amorphous 1:3:2 indium-gallium-zinc oxide, O atom (bonded to 2 Ga and 1 Zn at 1.81 to 2.02 Å), defect-free, melt-quenched sample 7 | LAK on r²SCAN geometries (remark: such values missed their lab check; a learned potential made the glass) | ¹⁷O QCC (C_Q): 3.31 MHz
Mo2C [Pbcn, orthorhombic], Co replacing Mo | RPBE on r²SCAN geometries (remark: not checked against measurements) | heat of solution of cobalt (references: bulk Co and bulk Mo): 1.09 eV
anatase (TiO2), Ti vacancy defect, charge -1, spin 1/2, about Cs symmetry, nucleus: Ti with 6 O at 1.80 to 2.23 Å, 3.18 Å from the atom with the most spin | DFT-HSE06 (remark: this charge is never the stable one; the state is in doubt) | Nd↑ − Nd↓ in the atom's PAW sphere: -0.004 electrons
wurtzite GaN with Sc on 50% of the cation sites, (0001) film at -3% biaxial strain, one quasi-random Ga24Sc24N48 cell, single domain | DFT (LDA) (remark: not checked against measurements) | stress-form piezoelectric constant (e33): 1.54 C/m2 | stress-form piezoelectric constant (e31): -0.67 C/m2 | stress-form piezoelectric constant (e15): -0.37 C/m2 | piezoelectric modulus e31,f of a laterally clamped film: -1.66 C/m2
otherwise H-saturated Si(110), reaction Ga(C2H5)3(g) → Ga(C2H5)2* + C2H5* (dissociative adsorption) at two bonded surface atoms (bare Si and bare Si), 1.25 nm² surface cell | r²SCAN+rVV10 (remark: this method missed its lab check on barriers; no saddle was found; the barrier from the intact adsorbed state is unknown) | activation barrier relative to the start of the reaction pathway: 0.00 eV
SiO2 on the (0001) and (000-1) surfaces of 4H-SiC, added N atom (bonded to 3 Si at 1.71 to 1.76 Å; 4.1 Å into the 4H-SiC from the interface at the Si face (0001) of 4H-SiC) at a C vacancy with 3 N in place of 3 Si beside it (charge -3; 3.8 Å into the 4H-SiC from the interface at the Si face (0001) of 4H-SiC) in a stack | DFT-HSE06 (remark: one small model of the interface; includes a wider rearrangement of the stack; atoms move off their sites) | N IAO charge (ground state): -1.05 e
gaseous SiMe2(OH)2, name: dihydroxydimethylsilane | ωB97X-D3(BJ) | zero-point energy: 2.798 eV
Co substituting for Si at the coincidence interface of B20 CoSi(001) with TiN(001), one antisite atom per 0.77 nm², matched at 4:9 surface cells, rotated by 0°, TiN strained by -2.4% and -2.4% | RPBE (remark: the same calculation in r2SCAN missed its lab check; an idealized interface, with no sites tried inside the TiN; the interface was relaxed in a higher electronic state; the host has moments that may be an artifact) | Rice–Wang ΔW per antisite atom segregated to the TiN fracture surface (negative if embrittling): 4.11 eV